Computed values

When Mg2SbAsO6 (Cmcm) is calculated with r²SCAN+D4, the effective mass of electrons is 0.84 mₑ.
When MgGa2Se4 (Fd-3m) is calculated with DFT (PBEsol), the effective mass of electrons is 0.37 mₑ.
When ordered K0.5Rb1.5BrClF2 (Amm2) is calculated with DFT-LDA, the effective mass of electrons is 1.12 mₑ.
We ran DFT (r2SCAN) on ordered CsNa0.5Li0.5Te0.25Se0.75 (Fmm2) and found that its effective mass of electrons is 0.28 mₑ.
When Pb3CdS4 (C2/m) is calculated with mBJ (remark: doubtful), the effective mass of electrons is 0.33 mₑ.
We ran DFT (PBEsol) on NaScBi2O6 (R3) and found that its effective mass of electrons is 0.50 mₑ.
When MgAt2 (P42/nmc) is calculated with r²SCAN+D4+SOC, the effective mass of electrons is 0.19 mₑ.
We ran hybrid DFT (HSE06) on CdAl2SeTe3 (P1) and found that its effective mass of electrons is 0.20 mₑ.
We ran DFT (PBEsol) on ordered Al0.75Ga0.25As0.25Sb0.75 (Pmm2) (remark: doubtful) and found that its effective mass of electrons is 0.07 mₑ.
When Ga2AlP2Sb (I-4m2) is calculated with TM, the effective mass of electrons is 0.14 mₑ.
When ordered RbAl0.5Ga0.5Si0.5Ge0.5 (Cm) is calculated with DFT (r2SCAN) (remark: doubtful), the effective mass of electrons is 0.26 mₑ.
When YAuSSe (Cmm2) is calculated with BEEF-vdW, the effective mass of electrons is 0.21 mₑ.
When cubic perovskite CsHgF3 (under biaxial strain of -3.6% in the (111) plane) is calculated with DFT-LDA, the effective mass of electrons is 0.32 mₑ.
We ran DFT-LDA on MgIn2Se2S2 (P1) and found that its effective mass of electrons is 0.16 mₑ.
We ran r²SCAN+D3(BJ)-ATM on La2YF3Br6 (C2/m) and found that its effective mass of electrons is 1.11 mₑ.
We ran optB88-vdW on Zn2Sn2SbP3 (C2) (remark: doubtful: the gap is so narrow that the bands may be inverted) and found that its effective mass of electrons is 0.03 mₑ.